Relaxed structures from a DFT study of these cases:
- a Ga vacancy with added 2 H near the interface of Al2O3 on GaN(0001)
- a Ga vacancy near the interface of Al2O3 on GaN(0001)

They can include metastable forms and reference structures, such as a clean host or a free molecule. Learned potentials proposed many of the starting structures, and made any amorphous part.

A periodic cell (Al52Ga74H6N75O79, charge +2, net moment 1 μB), relaxed in r2SCAN:
286
Lattice="11.4785 0 0 -0.4415 11.47 0 -0.3313 -0.3754 23.6772" pbc="T T T"
N 3.453 0.887 -0.002
N 7.889 5.494 0.044
N 0.824 10.091 0.049
N 8.769 2.455 0.105
N 2.545 4.007 0.103
N 6.565 0.176 0.246
N 0.362 1.696 0.2
N 10.98 4.79 0.152
N 4.776 6.263 0.179
N 6.993 8.555 0.165
N 3.94 9.366 0.23
N 1.711 7.069 0.271
N 10.074 7.837 0.283
N 9.185 10.903 0.261
Ga 5.186 1.486 0.697
Ga 2.181 2.195 0.724
Ga 7.382 3.738 0.682
Ga 10.496 3.011 0.785
Ga 4.335 4.473 0.766
Ga 1.25 5.255 0.825
Ga 9.599 6.018 0.816
Ga 6.581 6.753 0.785
Ga 3.509 7.574 0.842
Ga 0.364 8.365 0.846
Ga 2.57 10.629 0.768
Ga 10.991 11.345 0.798
Ga 8.327 0.734 0.852
Ga 8.718 9.096 0.881
Ga 5.704 9.835 0.852
N 5.199 1.468 2.684
N 2.126 2.226 2.692
N 10.512 2.996 2.735
N 7.409 3.754 2.681
N 4.323 4.515 2.727
N 6.545 6.812 2.743
N 2.554 10.648 2.73
N 10.967 11.401 2.744
N 8.3 0.718 2.78
N 1.243 5.292 2.763
N 9.624 6.047 2.767
N 3.453 7.587 2.779
N 0.367 8.359 2.784
N 8.739 9.121 2.812
N 5.664 9.882 2.785
Ga 5.654 3.243 3.346
Ga 6.523 0.213 3.382
Ga 3.445 0.962 3.361
Ga 0.365 1.723 3.368
Ga 8.734 2.51 3.378
Ga 2.563 4.003 3.371
Ga 10.953 4.777 3.389
Ga 7.852 5.526 3.369
Ga 4.78 6.299 3.373
Ga 1.686 7.075 3.408
Ga 10.072 7.836 3.403
Ga 6.971 8.595 3.413
Ga 3.883 9.386 3.387
Ga 0.806 10.143 3.412
Ga 9.191 10.918 3.398
N 6.517 0.226 5.338
N 3.424 0.978 5.328
N 0.348 1.735 5.333
N 8.731 2.514 5.339
N 5.644 3.269 5.311
N 2.545 4.029 5.332
N 10.944 4.791 5.344
N 7.851 5.562 5.326
N 4.77 6.336 5.331
N 3.864 9.407 5.346
N 1.667 7.091 5.363
N 10.065 7.862 5.367
N 6.961 8.635 5.36
N 0.783 10.158 5.367
N 9.182 10.94 5.35
Ga 4.318 4.548 5.935
Ga 11.382 -0.036 5.997
Ga 8.282 0.73 5.977
Ga 5.186 1.496 5.959
Ga 2.105 2.251 5.978
Ga 10.501 3.007 5.969
Ga 7.403 3.788 5.963
Ga 1.223 5.303 5.982
Ga 9.615 6.066 5.959
Ga 6.54 6.844 5.968
Ga 3.442 7.614 5.956
Ga 0.354 8.377 5.995
Ga 8.732 9.159 5.963
Ga 5.63 9.917 5.975
Ga 2.541 10.676 5.994
N 8.264 0.733 7.948
N 5.156 1.518 7.914
N 2.085 2.27 7.948
N 10.492 3.007 7.931
N 7.398 3.813 7.923
N 4.308 4.581 7.885
N 9.616 6.082 7.92
N 6.555 6.884 7.929
N 3.432 7.637 7.909
N 8.732 9.197 7.912
N 5.607 9.947 7.939
N -0.104 -0.03 7.977
N 1.203 5.322 7.955
N 0.354 8.399 7.981
N 2.508 10.691 7.974
Ga 8.713 2.522 8.539
Ga 5.617 3.301 8.515
Ga 2.561 4.058 8.54
Ga 4.774 6.367 8.494
Ga 1.682 7.111 8.548
Ga 10.03 7.882 8.481
Ga 6.971 8.698 8.532
Ga 6.477 0.271 8.575
Ga 3.407 1.006 8.59
Ga 0.331 1.747 8.601
Ga 10.9 4.793 8.568
Ga 7.862 5.594 8.572
Ga 3.844 9.419 8.558
Ga 0.756 10.177 8.624
Ga 9.167 10.96 8.608
N 4.809 6.403 10.423
N 9.921 8.175 10.361
N 6.411 0.334 10.545
N 8.685 2.543 10.485
N 5.592 3.328 10.454
N 2.583 4.084 10.503
N 10.885 4.691 10.534
N 1.8 7.043 10.517
N 6.962 8.783 10.483
N 3.796 9.454 10.53
N 3.364 1.023 10.563
N 0.332 1.735 10.592
N 7.858 5.603 10.554
O 0.78 10.369 10.63
N 9.179 11.07 10.606
H 1.076 7.673 10.866
Ga 1.177 5.292 11.026
Ga 6.545 6.946 11.046
Ga 10.437 2.941 11.129
Ga 7.341 3.799 11.058
Ga 4.353 4.651 11.072
Ga 3.523 7.646 11.134
Ga 5.587 10.002 11.086
Ga 8.186 0.808 11.186
Ga 5.078 1.624 11.21
Ga 2.086 2.338 11.159
N 10.588 7.405 11.233
Ga 8.676 9.342 11.209
Ga 2.544 10.73 11.219
Ga -0.139 0.038 11.354
Ga 9.564 5.792 11.444
H 10.686 7.866 12.141
H 8.185 0.713 12.719
O 6.594 7.385 12.821
O 7.242 3.396 12.881
O 4.718 4.809 12.926
O 0.984 5.151 12.852
O 3.881 7.534 12.94
O 5.386 9.994 12.934
O 4.606 2.045 13.011
O 1.755 2.586 12.974
O 9.128 8.93 12.997
O 10.323 3.013 13.08
O 2.566 10.868 13.171
O 8.978 6.047 13.256
O -0.009 0.042 13.46
Al 8.129 7.619 13.674
O 0.248 7.929 13.719
Al 5.558 3.369 13.774
Al 0.428 3.685 13.783
Al 5.336 8.319 13.85
Al 8.646 2.884 13.887
Al 3.994 6.07 13.955
Al 4.205 10.778 13.987
Al 0.824 6.382 14.105
Al 1.174 11.173 14.281
Al 2.862 2.504 14.365
Al 10.494 8.93 14.448
O 8.607 1.26 14.723
O 2.441 6.135 14.832
Al 10.188 0.395 14.872
O -0.356 5.188 14.884
O 6.983 8.507 14.883
O 4.124 3.631 15.04
Al 9.272 5.665 15.038
O 4.301 9.373 15.038
O 5.232 0.557 15.097
O 5.108 6.805 15.069
O 6.631 2.891 15.206
O 8.952 3.925 15.226
O 9.531 7.551 15.25
O 2.328 0.991 15.312
O 1.378 3.267 15.285
O 9.411 10.188 15.262
O 0.617 9.925 15.382
Al 6.942 1.096 15.534
O 7.501 5.818 15.779
Al 7.936 9.544 15.976
O 10.883 1.327 16.226
Al 6.493 7.227 16.184
Al 7.46 4.068 16.36
O 7.003 10.936 16.374
Al 1.075 1.997 16.569
Al 2.414 6.467 16.573
Al -0.159 4.978 16.664
Al 4.07 9.117 16.733
Al 4.644 0.86 16.772
Al 4.356 3.96 16.769
O 2.533 8.226 16.81
O 0.754 6.374 16.968
Al 0.986 9.198 16.954
O 9.71 5.727 17.066
Al 9.578 7.528 17.219
O 7.931 8.233 17.174
O 6.275 1.419 17.256
O 3.833 2.345 17.332
O 5.953 4.403 17.435
O 5.299 7.971 17.376
O 10.794 8.844 17.43
O 0.021 3.414 17.456
O 3.27 5.207 17.46
O 4.016 10.729 17.522
Al 9.925 2.264 17.643
O 8.63 3.531 17.723
Al 7.295 0.237 17.974
O 8.869 0.893 18.212
O 1.619 1.383 18.19
O 1.62 9.851 18.515
Al 9.089 5.003 18.693
Al 3.32 2.302 19.069
O 9.778 7.304 19.071
Al 5.1 7.635 19.108
Al 10.322 9.231 19.165
O 6.017 10.789 19.233
Al 1.591 -0.05 19.266
O 2.139 3.67 19.348
Al 5.908 4.588 19.267
O -0.561 10.959 19.301
O 10.617 2.1 19.351
Al 0.33 3.401 19.413
O 10.764 4.91 19.408
Al 2.951 5.3 19.412
O 3.797 8.803 19.431
O 8.734 10.074 19.371
Al 4.188 10.633 19.444
O 4.68 5.972 19.46
O 1.725 6.633 19.477
Al 9.921 0.439 19.591
O 3.487 0.573 19.641
O 4.812 3.237 19.712
O 7.595 5.085 19.68
Al 1.997 8.432 19.698
Al -0.155 6.638 19.816
Al 7.172 9.631 19.875
O 6.537 8.052 19.95
O 0.198 8.489 20.128
O 1.633 -0.293 21.159
O 9.307 0.623 21.31
O 6.766 2.089 21.321
O 0.539 3.561 21.322
O 3.066 5.105 21.325
O 4.054 10.603 21.367
O 5.845 4.762 21.515
O 10.814 6.277 21.549
O 2.106 8.647 21.51
O 3.401 2.268 21.552
Al 5.266 2.921 21.589
O 9.012 3.836 21.579
O 7.274 9.732 21.64
Al 3.211 0.438 21.717
Al 7.646 5.106 21.675
O 8.052 6.891 21.721
O 10.06 9.252 21.73
O 4.864 7.627 21.755
Al 0.52 9.572 21.785
Al 8.377 2.119 21.896
Al 2.243 3.623 21.903
Al 6.668 8.047 21.912
Al 10.643 4.497 21.961
Al 4.504 5.88 21.995
Al 9.664 7.508 22.128
Al 3.719 8.991 22.066
Al 8.796 10.48 22.114
H 6.26 -0.234 22.902
H 0.019 1.31 22.856
H 1.382 6.721 22.927
N 5.282 2.864 23.65

A periodic cell (Al52Ga74H6N75O79, charge +3), relaxed in r2SCAN:
286
Lattice="11.4785 0 0 -0.4415 11.47 0 -0.3313 -0.3754 23.6772" pbc="T T T"
N 7.876 5.496 0.042
N 8.761 2.455 0.104
N 2.539 4.013 0.097
N 0.815 10.088 0.051
N 6.556 0.175 0.244
N 0.355 1.696 0.201
N 10.97 4.79 0.158
N 4.762 6.265 0.182
N 6.98 8.556 0.166
N 3.923 9.363 0.225
N 1.699 7.07 0.278
N 10.061 7.838 0.3
N 9.177 10.903 0.269
Ga 5.179 1.486 0.69
Ga 2.173 2.201 0.72
Ga 7.374 3.739 0.678
Ga 10.489 3.01 0.786
Ga 4.327 4.473 0.767
Ga 1.241 5.256 0.829
Ga 9.587 6.016 0.822
Ga 6.57 6.754 0.786
Ga 3.496 7.574 0.85
Ga 5.69 9.834 0.848
Ga 2.561 10.631 0.768
Ga 10.985 11.345 0.802
Ga 8.318 0.735 0.853
Ga 0.355 8.364 0.855
Ga 8.704 9.098 0.89
N 5.197 1.466 2.678
N 2.126 2.227 2.689
N 10.512 2.993 2.736
N 7.406 3.752 2.678
N 4.321 4.514 2.727
N 6.542 6.81 2.745
N 2.551 10.646 2.732
N 10.968 11.398 2.748
N 8.299 0.715 2.782
N 1.241 5.291 2.768
N 9.622 6.043 2.773
N 3.449 7.585 2.787
N 0.364 8.356 2.794
N 8.737 9.118 2.819
N 5.66 9.878 2.783
Ga 5.652 3.24 3.341
Ga 6.521 0.21 3.376
Ga 3.443 0.961 3.355
Ga 0.366 1.721 3.365
Ga 8.734 2.508 3.372
Ga 2.563 4.003 3.37
Ga 10.953 4.774 3.39
Ga 7.849 5.523 3.367
Ga 4.778 6.298 3.375
Ga 1.683 7.073 3.416
Ga 10.069 7.832 3.406
Ga 6.968 8.593 3.413
Ga 3.881 9.384 3.389
Ga 0.806 10.14 3.416
Ga 9.192 10.915 3.398
N 6.524 0.219 5.334
N 3.428 0.974 5.324
N 0.358 1.732 5.332
N 8.74 2.51 5.334
N 5.648 3.265 5.307
N 2.551 4.028 5.333
N 10.952 4.786 5.349
N 7.856 5.558 5.327
N 4.775 6.334 5.337
N 1.669 7.09 5.378
N 10.07 7.853 5.377
N 6.972 8.629 5.364
N 3.87 9.401 5.351
N 0.789 10.149 5.376
N 9.193 10.932 5.353
Ga 5.192 1.49 5.947
Ga 7.409 3.781 5.949
Ga 4.323 4.544 5.932
Ga -0.086 -0.038 5.993
Ga 8.292 0.725 5.961
Ga 2.115 2.25 5.974
Ga 10.511 3.001 5.965
Ga 1.231 5.299 5.986
Ga 9.62 6.053 5.957
Ga 6.547 6.84 5.967
Ga 3.446 7.61 5.962
Ga 0.353 8.372 6.004
Ga 8.742 9.152 5.963
Ga 5.64 9.909 5.969
Ga 2.55 10.673 5.99
N 8.288 0.725 7.93
N 5.172 1.505 7.903
N 2.105 2.272 7.949
N 10.512 2.997 7.931
N 7.41 3.801 7.909
N 4.319 4.577 7.886
N 9.625 6.057 7.929
N 6.571 6.88 7.933
N 3.437 7.633 7.925
N 8.759 9.187 7.928
N 5.63 9.93 7.937
N -0.081 -0.031 7.977
N 1.218 5.321 7.966
N 0.344 8.391 8.019
N 2.523 10.685 7.973
Ga 6.504 0.259 8.544
Ga 8.727 2.515 8.519
Ga 5.631 3.29 8.491
Ga 2.575 4.058 8.548
Ga 4.79 6.361 8.491
Ga 10.02 7.846 8.484
Ga 6.996 8.69 8.532
Ga 3.423 1.003 8.582
Ga 0.357 1.744 8.597
Ga 10.923 4.777 8.569
Ga 7.865 5.574 8.565
Ga 1.688 7.106 8.558
Ga 3.864 9.419 8.552
Ga 0.775 10.177 8.62
Ga 9.19 10.962 8.592
N 5.614 3.314 10.425
N 4.839 6.399 10.425
N 6.466 0.312 10.5
N 8.707 2.544 10.465
N 2.604 4.095 10.524
N 10.929 4.673 10.542
N 1.785 7.061 10.547
N 10.024 8.148 10.461
N 7.052 8.775 10.496
N 3.835 9.459 10.526
N 3.391 1.024 10.555
N 0.377 1.733 10.599
N 7.872 5.586 10.551
O 0.808 10.349 10.646
N 9.224 11.094 10.591
H 1.137 7.769 10.888
Ga 7.349 3.78 11.05
Ga 10.457 2.914 11.111
Ga 4.389 4.635 11.056
Ga 1.208 5.291 11.082
Ga 6.579 6.942 11.058
Ga 3.553 7.652 11.111
Ga 5.636 10 11.079
Ga 8.213 0.817 11.169
Ga 5.142 1.588 11.158
Ga 2.127 2.339 11.18
Ga 2.577 10.739 11.22
Ga -0.099 0.043 11.347
Ga 8.722 9.417 11.26
Ga 9.572 5.701 11.442
N 10.473 7.42 11.365
H 8.227 0.701 12.701
H -0.34 7.723 12.687
O 6.618 7.421 12.826
O 7.252 3.38 12.869
O 4.758 4.75 12.92
O 0.952 5.182 12.898
O 3.951 7.571 12.903
O 5.413 10.052 12.925
O 4.8 1.863 12.962
O 1.762 2.599 13.003
O 9.141 8.995 13.04
O 10.302 2.97 13.062
O 8.975 6.072 13.233
O 2.553 10.89 13.182
O -0.034 0.021 13.487
O 0.165 7.848 13.613
Al 8.148 7.654 13.682
Al 5.552 3.275 13.752
Al 0.37 3.688 13.757
Al 5.357 8.387 13.845
Al 8.627 2.861 13.877
Al 4.101 6.092 13.873
Al 4.225 10.875 13.959
Al 0.83 6.321 14.299
Al 1.149 11.156 14.282
Al 2.717 2.527 14.489
Al 10.465 8.987 14.471
O 8.563 1.249 14.726
O 2.564 6.121 14.719
O 11.02 5.082 14.807
Al 10.151 0.421 14.897
O 6.995 8.547 14.887
O 4.09 3.526 15.026
Al 9.241 5.644 15.019
O 4.309 9.433 15.011
O 5.134 6.838 15.058
O 5.194 0.583 15.165
O 6.596 2.893 15.218
O 8.889 3.914 15.213
O 9.545 7.559 15.226
O 1.289 3.306 15.327
O 0.598 9.806 15.306
O 9.405 10.218 15.328
O 2.197 0.986 15.353
Al 6.91 1.114 15.571
O 7.519 5.843 15.813
Al 7.911 9.582 16.009
Al 6.502 7.254 16.185
O 10.819 1.365 16.256
Al 7.428 4.077 16.363
O 0.783 6.446 16.392
Al 2.526 6.497 16.446
O 6.97 10.959 16.415
Al 1.005 2.001 16.626
Al -0.126 4.957 16.573
Al 4.093 9.158 16.709
Al 4.638 0.877 16.836
Al 4.328 3.936 16.752
O 2.567 8.236 16.783
Al 0.993 9.156 16.932
O 9.791 5.74 17.039
Al 9.567 7.523 17.19
O 7.932 8.241 17.166
O 6.26 1.453 17.302
O 3.79 2.346 17.363
O 5.914 4.412 17.417
O 3.215 5.198 17.401
O 5.301 8 17.366
O 10.811 8.798 17.431
O 0.017 3.455 17.484
O 4.007 10.735 17.545
Al 9.875 2.308 17.68
O 8.614 3.593 17.728
Al 7.27 0.262 18.018
O 8.836 0.929 18.245
O 1.573 1.391 18.221
O 1.593 9.843 18.486
Al 9.09 5.081 18.695
O 9.734 7.258 19.049
Al 3.313 2.316 19.122
Al 5.081 7.644 19.098
Al 10.303 9.24 19.15
Al 1.575 -0.057 19.265
O 2.126 3.69 19.346
Al 5.891 4.602 19.256
O 1.65 6.638 19.339
O 8.713 10.07 19.34
O 5.997 10.792 19.259
O -0.582 10.959 19.286
O 10.599 2.118 19.362
Al 0.315 3.416 19.43
O 10.753 4.924 19.429
Al 2.916 5.321 19.382
O 4.643 5.978 19.409
O 3.767 8.796 19.428
Al 4.171 10.625 19.463
Al 9.911 0.452 19.596
O 3.467 0.566 19.639
O 4.814 3.242 19.715
O 7.574 5.11 19.671
Al 1.966 8.43 19.675
Al -0.202 6.645 19.845
O 6.515 8.053 19.945
Al 7.16 9.629 19.879
O 0.162 8.482 20.115
O 1.616 -0.312 21.151
O 9.299 0.62 21.312
O 6.761 2.093 21.317
O 0.525 3.573 21.326
O 3.028 5.148 21.303
O 4.024 10.593 21.37
O 3.37 2.278 21.516
O 5.821 4.778 21.506
O 2.077 8.614 21.491
Al 5.265 2.93 21.587
O 8.995 3.845 21.578
O 10.795 6.289 21.569
O 7.271 9.729 21.639
Al 3.188 0.438 21.716
Al 7.628 5.115 21.669
O 8.039 6.898 21.721
O 4.846 7.626 21.748
O 10.046 9.253 21.733
Al 0.5 9.562 21.792
Al 8.37 2.124 21.896
Al 2.228 3.646 21.897
Al 6.65 8.048 21.915
Al 10.625 4.502 21.97
Al 4.479 5.886 22.002
Al 3.688 8.977 22.061
Al 8.786 10.482 22.125
Al 9.641 7.515 22.152
H 6.255 -0.236 22.9
H 0.009 1.308 22.856
H 1.371 6.724 22.935
N 5.271 2.866 23.64
N 3.111 0.516 23.668

A periodic cell (Al52Ga74H6N75O79, charge +3), relaxed in r2SCAN:
286
Lattice="11.4785 0 0 -0.4415 11.47 0 -0.3313 -0.3754 23.6772" pbc="T T T"
N 3.452 0.889 -0.002
N 7.888 5.496 0.048
N 8.768 2.456 0.106
N 2.545 4.009 0.104
N 0.823 10.091 0.053
N 6.564 0.177 0.248
N 0.362 1.697 0.203
N 10.979 4.791 0.16
N 4.774 6.265 0.183
N 6.993 8.556 0.168
N 3.938 9.366 0.232
N 1.709 7.07 0.276
N 10.073 7.837 0.288
N 9.186 10.904 0.267
Ga 5.186 1.486 0.694
Ga 2.181 2.197 0.722
Ga 7.381 3.739 0.68
Ga 10.495 3.011 0.786
Ga 4.335 4.473 0.766
Ga 1.25 5.256 0.828
Ga 9.597 6.019 0.819
Ga 6.58 6.755 0.785
Ga 3.507 7.574 0.844
Ga 0.363 8.366 0.849
Ga 2.57 10.63 0.767
Ga 10.992 11.346 0.8
Ga 8.326 0.735 0.851
Ga 8.717 9.097 0.883
Ga 5.703 9.835 0.851
N 5.199 1.467 2.684
N 2.126 2.226 2.693
N 10.512 2.995 2.738
N 7.408 3.752 2.683
N 4.322 4.514 2.729
N 6.544 6.812 2.747
N 2.553 10.647 2.733
N 10.967 11.4 2.749
N 8.3 0.717 2.783
N 1.242 5.292 2.769
N 9.623 6.046 2.774
N 3.451 7.586 2.784
N 0.365 8.358 2.791
N 8.739 9.119 2.817
N 5.663 9.88 2.788
Ga 5.652 3.242 3.341
Ga 6.522 0.212 3.377
Ga 3.444 0.962 3.356
Ga 0.365 1.723 3.364
Ga 8.733 2.509 3.373
Ga 2.563 4.003 3.369
Ga 10.953 4.775 3.387
Ga 7.849 5.523 3.365
Ga 4.778 6.298 3.371
Ga 1.684 7.074 3.409
Ga 10.07 7.835 3.402
Ga 6.969 8.594 3.411
Ga 3.882 9.385 3.386
Ga 0.806 10.143 3.411
Ga 9.191 10.917 3.395
N 6.516 0.222 5.339
N 3.423 0.976 5.327
N 0.349 1.734 5.333
N 8.732 2.511 5.34
N 5.642 3.266 5.31
N 2.544 4.029 5.335
N 10.944 4.788 5.349
N 7.848 5.559 5.329
N 4.768 6.335 5.335
N 1.664 7.091 5.373
N 10.063 7.858 5.379
N 6.961 8.632 5.365
N 3.863 9.403 5.351
N 0.783 10.155 5.373
N 9.183 10.937 5.354
Ga 4.317 4.545 5.93
Ga 9.611 6.056 5.947
Ga 11.383 -0.036 5.991
Ga 8.281 0.728 5.968
Ga 5.184 1.492 5.951
Ga 2.106 2.249 5.973
Ga 10.502 3.002 5.964
Ga 7.4 3.781 5.953
Ga 1.224 5.301 5.981
Ga 6.537 6.841 5.963
Ga 3.441 7.612 5.956
Ga 0.353 8.377 5.99
Ga 8.729 9.159 5.955
Ga 5.629 9.915 5.97
Ga 2.543 10.675 5.989
N 8.267 0.727 7.944
N 5.156 1.509 7.909
N 2.089 2.269 7.948
N 10.495 3.003 7.933
N 7.395 3.803 7.919
N 4.307 4.578 7.883
N 9.608 6.07 7.928
N 6.554 6.88 7.931
N 3.425 7.633 7.918
N 8.737 9.191 7.924
N 5.611 9.938 7.942
N -0.101 -0.029 7.976
N 1.202 5.324 7.966
N 0.34 8.401 8.01
N 2.511 10.687 7.974
Ga 10.019 7.864 8.426
Ga 8.715 2.517 8.528
Ga 5.612 3.292 8.502
Ga 2.564 4.055 8.536
Ga 4.772 6.361 8.491
Ga 6.97 8.691 8.524
Ga 6.479 0.266 8.564
Ga 3.409 1.003 8.586
Ga 0.338 1.746 8.596
Ga 10.903 4.784 8.559
Ga 7.848 5.579 8.56
Ga 1.679 7.11 8.554
Ga 3.845 9.415 8.554
Ga 0.763 10.189 8.619
Ga 9.172 10.966 8.598
N 5.583 3.314 10.441
N 4.813 6.397 10.424
N 9.94 8.159 10.409
N 6.422 0.324 10.534
N 8.694 2.543 10.477
N 2.587 4.085 10.504
N 10.893 4.689 10.538
N 7.849 5.585 10.549
N 1.774 7.054 10.539
N 6.996 8.767 10.486
N 3.804 9.445 10.528
N 3.365 1.012 10.56
N 0.348 1.731 10.592
O 0.777 10.346 10.64
N 9.201 11.084 10.6
H 1.129 7.752 10.906
Ga 7.324 3.771 11.044
Ga 1.192 5.281 11.038
Ga 10.449 2.919 11.129
Ga 4.358 4.642 11.074
Ga 6.546 6.932 11.063
Ga 3.532 7.64 11.135
Ga 5.591 9.999 11.085
Ga 8.188 0.817 11.18
Ga 5.084 1.608 11.203
Ga 2.101 2.334 11.168
Ga 2.549 10.723 11.223
N 10.466 7.429 11.264
Ga 8.635 9.423 11.258
Ga -0.118 0.043 11.371
Ga 9.526 5.65 11.462
H 10.544 7.86 12.211
H 8.196 0.687 12.711
O 6.614 7.38 12.831
O 7.247 3.397 12.869
O 4.722 4.801 12.925
O 0.975 5.147 12.854
O 3.896 7.535 12.935
O 5.396 9.996 12.93
O 4.639 2.017 12.995
O 1.76 2.587 12.979
O 9.128 8.94 12.986
O 10.318 3.019 13.072
O 9.027 6.068 13.226
O 2.571 10.861 13.172
O -0.005 0.033 13.457
O 0.21 7.911 13.641
Al 8.14 7.629 13.699
Al 5.556 3.353 13.771
Al 0.424 3.684 13.791
Al 8.634 2.88 13.891
Al 5.343 8.324 13.857
Al 4.005 6.071 13.95
Al 4.216 10.789 13.986
Al 0.822 6.385 14.104
Al 1.177 11.158 14.282
Al 2.839 2.5 14.393
Al 10.528 8.943 14.474
O 8.604 1.255 14.711
O 2.445 6.146 14.815
Al 10.183 0.398 14.879
O -0.35 5.185 14.883
O 6.986 8.521 14.884
O 4.125 3.61 15.036
Al 9.29 5.667 15.046
O 4.311 9.381 15.035
O 5.232 0.564 15.105
O 5.113 6.81 15.067
O 6.646 2.893 15.193
O 8.956 3.932 15.214
O 9.535 7.556 15.225
O 2.31 0.976 15.316
O 1.373 3.263 15.291
O 9.411 10.189 15.258
O 0.61 9.876 15.354
Al 6.943 1.098 15.541
O 7.511 5.83 15.746
Al 7.936 9.554 15.986
O 10.876 1.331 16.228
Al 6.497 7.23 16.186
Al 7.462 4.078 16.352
O 7.008 10.946 16.384
Al 1.064 1.999 16.584
Al 2.426 6.479 16.56
Al -0.147 4.991 16.672
Al 4.081 9.127 16.734
Al 4.649 0.865 16.784
Al 4.353 3.96 16.768
O 2.546 8.236 16.799
O 0.753 6.412 16.919
O 9.715 5.737 17.049
Al 0.988 9.18 16.958
Al 9.58 7.532 17.226
O 7.934 8.227 17.164
O 6.279 1.432 17.258
O 3.828 2.346 17.334
O 5.955 4.416 17.42
O 3.262 5.208 17.445
O 5.306 7.977 17.374
O 10.787 8.852 17.425
O 0.024 3.421 17.454
O 4.021 10.735 17.525
Al 9.921 2.278 17.652
O 8.633 3.55 17.714
Al 7.295 0.25 17.986
O 8.868 0.908 18.219
O 1.614 1.384 18.194
O 1.615 9.85 18.509
Al 9.091 5.022 18.694
Al 3.322 2.306 19.078
O 9.775 7.298 19.066
Al 5.101 7.64 19.109
Al 10.32 9.24 19.167
O 6.016 10.799 19.24
Al 1.592 -0.05 19.267
O 2.14 3.676 19.346
Al 5.91 4.595 19.261
O -0.563 10.964 19.302
O 10.618 2.111 19.354
Al 0.333 3.408 19.419
O 10.773 4.921 19.39
Al 2.951 5.305 19.411
O 4.679 5.975 19.446
O 3.796 8.806 19.428
O 8.729 10.078 19.362
O 1.72 6.637 19.46
Al 4.189 10.636 19.452
Al 9.923 0.448 19.594
O 3.486 0.574 19.64
O 4.817 3.242 19.705
O 7.595 5.092 19.676
Al 1.997 8.433 19.699
Al -0.156 6.642 19.823
Al 7.171 9.64 19.882
O 6.537 8.059 19.95
O 0.195 8.49 20.124
O 1.633 -0.295 21.159
O 9.309 0.625 21.312
O 6.768 2.093 21.32
O 0.539 3.571 21.322
O 3.066 5.113 21.323
O 4.052 10.603 21.37
O 3.4 2.273 21.544
O 5.844 4.767 21.514
O 2.103 8.643 21.51
Al 5.268 2.926 21.587
O 9.012 3.841 21.579
O 10.809 6.277 21.55
O 7.277 9.736 21.645
Al 3.21 0.44 21.717
Al 7.645 5.11 21.675
O 8.051 6.893 21.722
O 10.06 9.254 21.73
O 4.863 7.628 21.754
Al 0.519 9.573 21.788
Al 8.378 2.122 21.897
Al 2.243 3.629 21.903
Al 6.667 8.05 21.913
Al 10.642 4.5 21.971
Al 4.504 5.883 22
Al 9.662 7.51 22.133
Al 3.716 8.99 22.068
Al 8.798 10.483 22.119
H 6.26 -0.236 22.904
H 0.017 1.309 22.859
H 1.381 6.722 22.933
N 5.282 2.866 23.65
